First-principles data

Crystal & Space group & Method & Mean interband ε″ (800–2500 nm) \\
\hline
YCo₂Si₄ & Pnma, orthorhombic & r²SCAN & 19 \\
BaAuSn & Imm2, orthorhombic & r²SCAN & 18 \\
Ti6Ge5 & Ibam & r²SCAN & 32 \\
Zr₂AlSi₂ & Immm, orthorhombic & r²SCAN & 28 \\
TbRu₂CP & Cmcm, orthorhombic & r²SCAN & 29 \\
La₂Sb & I4/mmm, tetragonal & r²SCAN+rVV10 & 22 \\
YV₆Sn₆ & P6/mmm, hexagonal & r²SCAN & 38 \\
BaAu2InSe4 & I222 & r²SCAN+rVV10 & 5.9 \\
Pd7SnSe2 & I4/mmm & r²SCAN & 39 \\
Zr3NiRh2Al3 & P-62m & r²SCAN & 31 \\
Zr₂RhAs & P2₁/m, monoclinic & r²SCAN & 31 \\
MgPdAgIn & F-43m & r²SCAN & 5.2 \\
Ca₄In₃Ge₄ & C2/m, monoclinic & r²SCAN & 27 \\
Hf4Mn3Ru & P4/mmm & r²SCAN & 33 \\
MgPd3Ag & C2/c & r²SCAN & 26 \\
Ti2CN & R-3m & r²SCAN & 4.8 \\